First-principles data

Q: What does DFT (PBEsol) give for O at interstitial positions of the Σ5 (310)[001] symmetric tilt grain boundary in fcc Cu (0 K tensile test normal to the grain boundary with no lateral cell relaxation, one O atom for every 0.20 nm² of boundary, 40-site bicrystal model measuring 3.6 Å in its narrowest direction with a boundary every 12 Å) (remark: not checked against measurements; usually a few % past an instability)?
A: The ideal strength in tension, taken as the highest normal stress is 13.3 GPa.

Q: What does DFT (r2SCAN) give for Cl diffusion along the Σ19 (116)[1-10] symmetric tilt grain boundary in bcc Mo (remark: this method missed its lab check)?
A: The activation energy for diffusion along [1-10] (including any defect formation energy) is 1.26 eV, the activation energy for diffusion along [33-1] (including any defect formation energy) is 3.27 eV, the activation energy in the easiest direction minus the bulk value is -1.81 eV and the lowest grain-boundary diffusion activation energy relative to bulk, including the segregation energy is -5.01 eV.